First-principles data

emplectite BiCuS2 (gap: own, wavelength: 365, period: 100, width: 30, height: 150) was studied in r2SCAN, with independent particles, where its real part of the film's complex refractive index at 365 nm equals 2.91 and its film extinction coefficient at 365 nm equals 1.84.

Li3FeV4O12 (space group P1, no. 1) was studied in r2SCAN+U, where its calculated electronic band gap equals 1.0 eV.

Measurements on FeZn7 (δ1, P63/mmc) find a density of 7.25 g/cm³. Within r²SCAN, FeZn7 (space group Fm-3m, no. 225) is found to have a ρ of 7.82 g/cc, an E_hull (compound itself excluded from the hull) of 25 meV/atom, a cohesive energy Ec of 1.85 eV atom⁻¹ and a N(EF) of 0.28 per eV per atom.

Sr2MnSbO6 (space group I4/m) was studied in r2SCAN+U, where its ρ equals 5.95 g/cc and its E_hull (compound itself excluded from the hull) equals -23 meV/atom.

HfTiCN (space group R3m) was studied in r²SCAN, where its V/N equals 11 A^3/atom.

Within r2SCAN+rVV10, the (001) surface of La2UTc2 (space group P4/mbm) is found to have a vacuum work function of 2.7 eV.

Pd2Ag (space group Immm, no. 71) was studied in r²SCAN, where its B0 equals 153 GPa.

Cu2InAlS4 (space group I-4, no. 82) was studied in a thermal average over PBEsol's bands (fitted to HSE06's), where its m*_cond (electrons, HSE06 bands) equals 0.236 mₑ.

GaTaN2 (space group P63/mmc) was studied in r²SCAN, where its B0 equals 300 GPa.

Within r²SCAN, Ta4MoFe (space group P-3m1, no. 164) is found to have a maximum atomic magnetic moment μ_max of 2.17 μB, a Js of 0.00 T, an absolute value of the spin polarization at EF of 0.00 % and an energy advantage of parallel spin alignment over the best alternative arrangement of -26 meV per magnetic atom.

Within r²SCAN, La4N3F (space group Pm-3m, no. 221) is found to have an enthalpy of formation of -1.9 eV atom⁻¹.

Within r²SCAN, pirquitasite (silver zinc tin sulfide) (space group I-4, no. 82) is found to have a r2SCAN phonon thermal conductivity in the a direction at room temperature from Boltzmann transport theory of 0.89 W/(m·K), a phonon thermal conductivity along b at room temperature from r²SCAN Boltzmann transport calculations of 0.89 W/(m·K), a r2SCAN BTE lattice thermal conductivity along c at room temperature of 0.77 W/(m·K), a Λ at κ_cum/κL = 0.5 (r2SCAN phonon BTE, 300 K) of 13.2 nm, a mean κ_lat at room temperature with no phonon–isotope scattering (r2SCAN phonon BTE) of 0.86 W/(m·K) and a four-phonon (4ph) share of scattering among the phonons responsible for heat transport at room temperature from the Peierls–Boltzmann equation in r2SCAN of 35.1 %.